{"compound": "KGeO6I", "space_group": "P312", "method": "PBEsol", "volume [Å³ per atom]": 14.8}
{"compound": "Ir2CuNi", "space_group": "Pmm2", "method": "PBEsol", "volume [Å³ per atom]": 12.7}
{"compound": "FeCo2Pt5Ni2", "space_group": "P2/m", "method": "EAM (force field)", "volume [Å³ per atom]": 12.8}
{"compound": "CsRb2Ag3As2", "space_group": "R-3m", "method": "LDA", "volume [Å³ per atom]": 27.9}